Simulation summary

[HSE06] ordered Mg0.5Zn0.5SiO3 in R3: calculated smallest direct gap = 6.805 eV